silicon carbide (SiC) (space group P63mc, #186), interstitial Na at the double Shockley stacking fault (6,2) on (0001), 4H polytype, Zhdanov numbers counted towards the Si face, charge +1, relative to its lowest site in the bulk on the polar fault's lower-energy side by HSE06 on r2SCAN geometries (VASP) (remark: not checked against measurements; uncertain by about 0.01 eV from the potential step across the fault) → defect site energy at a distance of 2.2 Å from the central plane of the fault in the anion-face direction (coordination: 4 C) 1.449 eV, defect site energy at a distance of 4.7 Å from the central plane of the fault in the anion-face direction (coordination: 4 C) 1.398 eV